Simulation summary

| Compound | Symmetry | System | Method | Remark | Work function Φ [eV] | observed |
|---|---|---|---|---|---|---|
| Au3Ag2 | I4/mmm | (110) surface, 6.1 Å film | hybrid DFT (HSE06) | - | 4.65 | - |
| TiMoN (1 1 0) surface | I4$_1$md | 4.4 Å slab | DFT (LDA) | - | 3.94 | - |
| AgGaS$_2$ (0 1 0) surface | Pmn2$_1$ | 15.8 Å slab | DFT (PBEsol) | - | 5.09 | - |
| TiCo3 | P63/mmc | (10-10) surface, 10.9 Å film | r²SCAN+rVV10 | doubtful | 4.86 | - |
| Hf$_2$ZrC$_2$N (11$\bar{2}$0) surface | P3m1 | 6.5 Å slab | DFT (PBEsol) | - | 3.31 | - |
| Ni2AgIn | P-3m1 | (10-10) surface, 14.6 Å film | DFT (PBEsol) | - | 4.26 | - |
| FePt3Ga | C2/c | (001) surface, 6.6 Å film | hybrid DFT (HSE06) | - | 4.89 | - |
| Pd$_5$Ge (1 1 0) surface | C2/m | 8.9 Å slab | HISS | - | 4.98 | - |
| HfNb$_2$N (1 0 0) surface | P4/nmm | 9.7 Å slab | hybrid DFT (HSE06) | - | 3.42 | - |
| CrMn$_2$C (1 1 0) surface | Cmcm | 10.1 Å slab | DFT (r2SCAN) | doubtful | 3.92 | - |
| MgHfZn | P4/nmm | (100) surface, 9.6 Å film | rev-vdW-DF2 | - | 3.74 | - |
| BaAgCuSb2 | P4/nmm | (100) surface, 9.4 Å film | DFT (PBEsol) | - | 3.94 | - |
| GeSiC (0 1 0) surface | Cm | 5.0 Å slab | DFT (PBEsol) | - | 4.55 | - |
| Ir$_5$Pt (1 0 0) surface | Cmmm | 7.7 Å slab | DFT (PBEsol) | - | 5.70 | - |
| CaRu2CP | Cmcm | (100) surface, 7.5 Å film | mBEEF | - | 4.03 | - |
| VAgAl$_2$ (1 1 0) surface | P4/mmm | 7.8 Å slab | HSE12s | - | 4.39 | - |
| HfAgZn (11$\bar{2}$0) surface | P$\bar{6}$m2 | 11.3 Å slab | DFT (r2SCAN) | - | 4.50 | - |
| IrPTe (0 1 0) surface | Pmn2$_1$ | 4.9 Å slab | DFT (LDA) | doubtful | 4.80 | - |
| PdNiSn$_4$ (0 1 0) surface | P2$_1$/c | 10.4 Å slab | DFT (PBEsol) | doubtful: the cells may differ in a second way, such as a distortion that only some of them made, so their differences needn't come from the stated change | 4.27 | - |
| MnPt$_3$Sb$_8$ (0001) surface | R$\bar{3}$ | 3.7 Å slab | hybrid DFT (HSE06) | not the ground state | 4.37 | - |
| Ba3O | Cmme | (110) surface, 12.0 Å film | DFT (r2SCAN) | - | 2.11 | - |
| FeCo2Ga | Fm-3m | (110) surface, 6.0 Å film | DFT (r2SCAN) | - | 4.77 | - |
| TaTi$_2$O$_6$ (0 0 1) surface | P4$_2$/mnm | 13.4 Å slab | r²SCAN+D3(BJ)-ATM | - | 3.17 | - |
| CrCo4 | I4/m | (001) surface, 6.9 Å film | DFT (PBEsol) | doubtful | 4.78 | - |
| Zr3Ir2PdAl3 | - | (10-10) film, about 12 Å thick (on the ordered crystal's own axes), with Ti for the outermost Zr | DFT (PBEsol) | - | 4.29 | - |
| rutile VO$_2$ (1 0 0) surface | - | 6.8 Å slab | DFT (r2SCAN) | - | 5.95 | VO2 (P21/c): work function 4.81 eV |
| Ti$_3$MoIr$_2$ (0 1 0) surface | Cmmm | 13.1 Å slab | DFT (r2SCAN) | - | 4.41 | - |
| BaMgAu$_2$ (11$\bar{2}$0) surface | R$\bar{3}$m | 14.1 Å slab | hybrid DFT (HSE06) | - | 3.05 | - |
| Mg$_4$La$_2$NiAu (0 1 0) surface | Amm2 | 11.0 Å slab | DFT (PBEsol) | - | 3.26 | - |
| CrRu$_2$ (1 0 0) surface | Pnma | 10.3 Å slab | r²SCAN+rVV10 | - | 4.51 | - |
| YPd$_3$Au$_4$ (1 0 0) surface | I4/mmm | 8.1 Å slab | hybrid DFT (HSE06) | - | 4.52 | - |
| Zr$_4$AuAs (1 0 1) surface | P4/mcc | 4.2 Å slab | DFT (PBEsol) | - | 3.77 | - |